{"compound": "the (130) twin boundary in monoclinic HfO2", "method": "r²SCAN", "remark": "not checked against measurements; a lower structure may exist", "work of separation [J/m²]": 2.84}
{"compound": "an adatom of In on free-standing monolayer 1T-HfS2", "method": "r2SCAN+rVV10", "remark": "a shallow level, mostly set by the cell's size; depends on the cell's size; such values missed their lab check", "transition level above valence band (+1/0) [eV]": 1.39, "transition level below conduction band (+1/0) [eV]": 0.24, "transition level relative to the vacuum level (+1/0) [eV]": -5.32}
{"compound": "interface between bcc W(110) and Os2Al3-structured Ru2Al3(110)", "system": "bottom-to-top order, 13:3 surface-cell match, maximum strain 2%, 1° twist between close-packed rows of successive crystals", "method": "PBEsol + SOC + Landauer transport", "remark": "the same calculation in r2SCAN missed its lab check on sharp joins of pure metals; an idealized interface", "specific resistance [fΩ m²]": 2.92, "mean electron reflection probability (incident from the lower W) [%]": 70.9, "mean electron reflection probability (incident from the upper Ru2Al3) [%]": 57.0, "Landauer conductance per area [×10¹⁵ S/m²]": 0.2188}
{"compound": "AlN(10-10), with one NH2 on each top Al and one H on each top N", "system": "band of the bend of NH bonded to three Al (the lower in wavenumber of 2 such; one mode per cell) at the reacting site after the step N-H* + MoO2Cl2 → N-MoO2Cl* + HCl, 0.9 nm² cell", "method": "r2SCAN+rVV10", "remark": "the product may have lower forms", "share of the named motion in the band [%]": 72}
{"compound": "O vacancy near the interface of an amorphous HfO2 layer on a WS2 monolayer", "system": "3.2 Å into the amorphous HfO2 from interface 1, total charge +1, reaction: H in the O vacancy → the vacancy + H on a nearby anion", "method": "r2SCAN+rVV10", "remark": "one path at one site in one model; the products have a lower arrangement; only H's modes are counted; not checked against measurements", "zero-point correction to the forward barrier (with hydrogen) [eV]": -0.045, "zero-point correction to the forward barrier (with deuterium) [eV]": -0.032, "zero-point correction to the reverse barrier (with hydrogen) [eV]": -0.148, "zero-point correction to the reverse barrier (with deuterium) [eV]": -0.105, "zero-point correction to the reaction energy (with hydrogen) [eV]": 0.104, "zero-point correction to the reaction energy (with deuterium) [eV]": 0.073}
{"compound": "reaction Al(CH3)3Cl* + TiCpCl2* → Ti(CH3)CpCl2* + Al(CH3)2Cl* on Al-terminated γ-TiAl(110)", "method": "RPBE//rev-vdW-DF2", "remark": "may include the slab's own magnetism; a lower minimum lies just before the saddle; only an estimate, as no saddle converged", "activation barrier from the separately adsorbed reactants [eV]": 1.13}
{"compound": "reaction Mo((CH3)3CN)2(N(CH3)2)2* → Mo((CH3)3CN)2(CH3NCH2)(N(CH3)2)* + H* on Mo(110) precovered with 24.0 B per nm²", "system": "1.75 nm² surface supercell", "method": "r2SCAN+rVV10//rev-vdW-DF2", "remark": "the same calculation in rev-vdW-DF2 missed its lab check on clean surfaces' barriers; the barrier may be too high, as the path starts above the reactants' lowest state; the search may have missed a lower arrangement of the layer; it binds differently on the clean surface; the clean surface's cell may differ in width", "energy of the transition state less that on the clean surface, both relative to the gas [eV]": 2.51}
{"compound": "O substitutional at the Se site of freestanding single-layer GaSe", "method": "r2SCAN+rVV10", "remark": "not checked against measurements", "formation energy when neutral (from O2 gas and solid Se) [eV]": -1.39}
{"compound": "splitting of surface-bound HI into surface-bound H and I atoms on (10-11)-oriented, Si-terminated hexagonal MoSi2", "method": "r2SCAN+rVV10//rev-vdW-DF2", "remark": "the same calculation in rev-vdW-DF2 missed its lab check", "activation barrier from the adsorbed reactant [eV]": 0.05, "energy of the transition state relative to the gas-phase reactant [eV]": -0.26}
{"compound": "the reaction CH3CHO* → CH3CO* + H* on Al-terminated RuAl(100)", "method": "r2SCAN+rVV10//rev-vdW-DF2", "remark": "not checked against measurements", "reaction energy (each species adsorbed separately) [eV]": 0.44}
{"compound": "the reaction Ir(C2H4)2(acac)(g) + 7 HCOOH(g) → Ir(s) + 16 CO(g) + 29/2 H2(g)", "system": "acac: acetylacetonate", "method": "optB88-vdW//rev-vdW-DF2", "remark": "this method missed its lab check, putting depositions too far uphill", "electronic reaction energy [eV]": 18.52, "reaction free energy with each gas at 1 bar (200 °C) [eV]": 0.02, "reaction free energy with each gas at 1 bar (300 °C) [eV]": -3.06, "reaction free energy with each gas at 1 bar (400 °C) [eV]": -6.15}
{"compound": "hydrogen interstitial (H_i) in a-In-Ga-Zn-O with In:Ga:Zn = 3:1:1", "method": "HSE06 (relaxed in HSE06)", "remark": "a learned potential made the glass; not checked against measurements; the RPA puts such levels lower in energy", "standard deviation over sites of the transition level (+1/-1, counting only the hydride at -1) [eV]": 0.16}
{"compound": "V_O in amorphous Ga-Zn-O (Ga:Zn = 1:1 at. ratio)", "system": "averaged over 6 sites whose O site has 1 Ga and 2 Zn neighbours, Fermi energy at the CBM, μ taken from ½O2", "method": "HSE", "remark": "a learned potential made the glass; not checked against measurements", "formation energy (charge 0) [eV]": 3.44}
{"compound": "initially clean Cu(100) after adsorption of 7.9 O atoms per nm²", "system": "removal of one surface atom as Cu(g), surface unit cell of 1.01 nm²", "method": "r2SCAN+rVV10", "remark": "not checked against measurements; an upper bound", "removal energy (at the easiest site found, with any ligands taken from the surface) [eV]": 4.15}
{"compound": "polar orthorhombic (Pca21) HfO2 with Si on 6.25% of the cation sites", "system": "(111) film at +1% biaxial strain, one quasi-random Hf30Si2O64 cell, uniform polarization reversal with oxygen crossing the cation planes, through Pbcm", "method": "r²SCAN", "remark": "the same calculation in r2SCAN+rVV10 missed its lab check; real films switch at far lower fields", "intrinsic coercive field from the path's steepest slope (forward) [MV/cm]": 19.8, "intrinsic coercive field from the path's steepest slope (backward) [MV/cm]": 21.7}
{"compound": "gaseous WF2(NH2)⁺", "system": "triplet, cation of: amidodifluorotungsten", "method": "PBE0-D3(BJ)//ωB97X-D3(BJ)", "remark": "the singlet is spin-contaminated, so the true gap may differ much; a ground state's spin is unsure", "electronic energy of the singlet relative to the triplet [eV]": 0.12}
{"compound": "SiCl2 on the Ru/Si-terminated CsCl-type RuSi(110) surface", "method": "detailed balance with unit sticking on optB88-vdW//rev-vdW-DF2", "remark": "the same calculation in rev-vdW-DF2 missed its lab check on binding energies", "log10 of the desorption rate constant in s⁻¹ (200 °C)": -8.6, "log10 of the desorption rate constant in s⁻¹ (300 °C)": -4.2, "log10 of the desorption rate constant in s⁻¹ (400 °C)": -1.1}
{"compound": "otherwise bare Ge(001)-(2×1)", "system": "reaction SiH2Cl* → SiH2* + Cl* (decomposition of an adsorbed fragment; the group's Cl moves to a surface Ge atom that is three or more bonds from its site, and its Si atom bonds to a surface Ge atom that is two bonds from its site) at the two atoms of one dimer (Ge-SiH2Cl and Sn-Cl), surface cell area 2.56 nm²", "method": "r2SCAN+rVV10", "remark": "other bonds change too", "zero-point correction to the activation barrier [eV]": -0.03}
{"compound": "N-for-O substitution in amorphous In-Zn oxide with 1 In to every 3 Zn", "system": "O site, first shell in the undefected cell: 2 Zn at 1.92, 2.15 Å + 2 In at 2.17, 2.43 Å", "method": "DD-PBE0", "remark": "a learned potential made the glass; not checked against measurements, and a related check on crystals missed; one site in one model; includes a lasting rearrangement of the glass", "reaction energy of filling the O vacancy (negative if favourable) (from ½N2, charge 0 when empty and -1 when filled, Fermi level at the conduction band minimum) [eV]": 0.38, "reaction energy of filling the O vacancy (negative if favourable) (from ½N2, charge +2 when empty and -1 when filled, Fermi level at the conduction band minimum) [eV]": -0.10}
{"compound": "neutral V atom interacting with a neutral Ta atom in vacuum", "system": "putative electronic ground state", "method": "scalar-relativistic r2SCAN", "highest occupied orbital energy (1.3 Å apart) [eV]": -2.93, "highest occupied orbital energy (1.4 Å apart) [eV]": -2.56, "highest occupied orbital energy (1.5 Å apart) [eV]": -3.58, "highest occupied orbital energy (1.6 Å apart) [eV]": -3.39, "highest occupied orbital energy (1.8 Å apart) [eV]": -3.90, "highest occupied orbital energy (2 Å apart) [eV]": -3.66}
{"compound": "aqueous-phase Si–C scission by HF in the SiF3-CH(SiH3)2 cluster model of SiC or SiCO", "system": "3 additional explicit water molecules, 1 M etchant, associative pathway, not the lowest path found", "method": "r2SCAN-D4/SMD//B3LYP-D4", "remark": "this method missed its lab check", "Gibbs energy barrier at 25 °C (largest rise from the reactants or any minimum reached first) [kJ/mol]": 138.1}
{"compound": "monolayer NbOBr2 in the NbOI2 structure", "system": "polar initial guess, then relaxed", "method": "GGA-PBEsol", "remark": "not checked against measurements", "valence band maximum relative to the vacuum above [eV]": -5.654, "conduction band minimum relative to the vacuum above [eV]": -4.854}
{"compound": "the gas-phase reaction Cd(OEt)2 → Cd(OEt) + OEt", "method": "ωB97M-V//PBE0-D3(BJ)", "remark": "not checked against measurements", "bond dissociation enthalpy at 298 K [kJ/mol]": 279.6, "Gibbs energy of reaction at 298 K and 1 bar [kJ/mol]": 223, "Gibbs energy of reaction at 500 K and 1 bar [kJ/mol]": 182, "Gibbs energy of reaction at 700 K and 1 bar [kJ/mol]": 140}
{"compound": "monoclinic gallia", "system": "Ti_Ga center, Ga_oct site, charge state +1, n_def = 1 × 10²⁰ cm⁻³, scattering by free carriers not included", "method": "r2SCAN + T-matrix and Boltzmann transport", "remark": "this method missed its lab check on dopants that give free carriers; the defect's scattering is probably a little low; the change in the bonds probably reaches beyond the atoms calculated; the longest shear waves are probably too slow", "mean phonon-defect scattering rate from the force-constant change alone (1 THz) [ns⁻¹]": 0.061}
{"compound": "anatase (titania)", "system": "Fe_Ti center, charge -2, spin 2, about D2d symmetry, nucleus: Fe with 6 O at 2.04 to 2.11 Å, part of the defect and with the most spin", "method": "HSE", "remark": "transition-metal guests' couplings missed their lab check; the orbital term is left out, and may be large", "principal ⁵⁷Fe hyperfine value (smallest in size) [MHz]": -11.8, "principal ⁵⁷Fe hyperfine value (middle in size) [MHz]": -27.3, "principal ⁵⁷Fe hyperfine value (largest in size) [MHz]": -27.3, "core-polarization part of the isotropic ⁵⁷Fe hyperfine coupling [MHz]": -31.8}
{"compound": "adsorbate-free W(110)", "system": "Cl atom (bonded to Hf, and to W of the surface; one of 3 alike) of intact adsorbed HfCl4, adsorbed at an areal density of 0.88/nm²", "method": "RPBE ΔSCF on r2SCAN+rVV10 geometries", "remark": "not checked against measurements", "core-level Cl 2p3/2 binding-energy shift (relative to Cl bonded to Hf in gaseous HfCl4, after adding the adsorbate-free surface's work function) [eV]": -2.59}
{"compound": "gas-phase dissociative electron attachment e⁻ + Al(C5Me5) → Al + C5Me5⁻", "method": "r2SCAN-D4//ωB97X-D3(BJ)", "remark": "not checked against measurements", "thermochemical threshold energy at 0 K [eV]": 2.50}
{"compound": "amorphous 3:2:1 indium-gallium-zinc oxide", "system": "O atom (bonded to 2 In and 1 Ga; 3.38 Å from the defect) at an O vacancy (charge 0; the missing O was bonded to 2 In and 1 Ga; nearest metals In at 1.7 Å, In at 1.8 Å, Ga at 2.4 Å, In at 3.0 Å and Ga at 3.4 Å)", "method": "r²SCAN", "remark": "not checked against measurements; a learned potential made the glass; with the core hole its sign may differ", "initial-state O 1s binding-energy shift (relative to its element's mean in the defect-free film) [eV]": 0.12, "initial-state O 1s binding-energy shift (relative to the same atom without the defect) [eV]": 0.01}
{"compound": "gaseous Si(nPr)(OMe)3", "system": "name: trimethoxy(propyl)silane", "method": "PBE0-D3(BJ)//ωB97X-D3(BJ)", "remark": "not checked against measurements", "vertical ionization energy [eV]": 9.48, "adiabatic ionization energy [eV]": 8.74}
{"compound": "silicon-doped ZrO2, monoclinic P21/c polymorph, 6.25% cation-site doping", "system": "film constrained in plane to the (111) net of the polar phase, biaxially strained by -1%, own lowest-energy orientation, alloy modeled by one Zr30Si2O64 SQS", "method": "r²SCAN", "remark": "not checked against measurements; the monoclinic phase is strongly distorted", "shortest edge of the pseudocubic cell [Å]": 5.056, "middle edge of the pseudocubic cell [Å]": 5.224, "longest edge of the pseudocubic cell [Å]": 5.421}
{"compound": "Mn substituting for Sc at the Σ3 (112)[1-10] symmetric tilt grain boundary in L12 Al3Sc", "system": "one solute atom per 1.64 nm²", "method": "RPBE", "remark": "not checked against measurements; the cut leaves faces that lie above the crystal's plain ones", "Rice-Wang change in the work of separation per solute atom (negative if embrittling) (solute left where the cleavage finds it) [eV]": 0.05}
{"compound": "perovskite SrTiO3:Ba (4 Ba_Sr per 8 f.u.)", "system": "one quasi-random cell, (001) film at -3% biaxial strain, space group P42mc", "method": "r2SCAN+rVV10", "remark": "not checked against measurements; for one orientation of the dopants", "effective coordination number of Ba": 11.8, "largest displacement of Ba from its ideal site [Å]": 0.15, "mean bond length of Ti [Å]": 1.910, "shortest bond of Ti [Å]": 1.823, "effective coordination number of Ti": 5.1, "largest displacement of Ti from its ideal site [Å]": 0.23}